Ag2Zn2Sn (P4/mbm), Au_Zn, on 1 of 12 sublattice sites by r²SCAN → a-axis lattice constant 7.769 Å, cell parameter along the c axis 3.024 Å, doped-site bond distance d_avg, averaged over the 11 nearest neighbours 2.872 Å, change in average atomic volume 0.489 %
MgRhSi2 (Cmcm), (0 1 0) surface, 8.9 Å thick layer by r2SCAN+D3(BJ)-ATM → average DOS within approximately ±0.2 eV of the Fermi level 0.312 states/eV per atom